DFT results

At the time-dependent r²SCAN level, IrAs₃O₉ in C2/c, #15 shows an energy loss at the strongest EEL peak by time-dependent density functional theory of 24.3 eV.